Computed values

- Sc6Ga2O (Fm-3m): DFT (PBEsol) formation energy -1.03 eV/atom
- Mo₁₅Sr (R3̄m, no. 166), well-separated dopants: PET-OMat-S (machine-learned potential) pairwise interaction energy ΔE_int (positive = repulsive) -0.058 eV